DFT results

clean (0001) surface of β-Si₃N₄, Hf atom (in C11H22HfN3; bonded to 3 N and 5 C, and to N of the surface) of reacted HfCp(NMe2)3 (split into C11H22HfN3 (on N and Si) and H (on N)), coverage 0.67 per nm² by r2SCAN+rVV10 (remark: the surface is metastable, as it has a lower form; other products may be lower) => shortest Hf–N bond 2.09 Å, max. Hf-N bond distance 2.37 Å, shortest Hf–C bond 2.47 Å, max. Hf-C bond distance 2.53 Å, adsorbate–surface Hf–N bond length 2.34 Å, height z (z = 0 at the top heavy atom of the adsorbate-free surface) 2.3 Å
AlN(0001) with three OH and one H₂O per four outermost Al atoms, one on each, Hf atom (bonded to 4 N, and to O of the surface) of intact adsorbed Hf(NMe2)4, coverage 1.00 per nm² by r2SCAN+rVV10 (remark: the slab has an unscreened polarization field; the surface is metastable, as it has a lower form; at best metastable, as a reacted form is lower) => shortest Hf–N bond 2.06 Å, max. Hf-N bond distance 2.11 Å, adsorbate–surface Hf–O bond length 2.41 Å, height z (z = 0 at the top heavy atom of the adsorbate-free surface) 2.5 Å